With PBEsol, we obtain for cubic Cr2AgTe4 (space group Fd-3m) a current-weighted electron mean free path at room temperature of 9.4 nm and a spin polarisation of the current towards the majority spin of -52 %.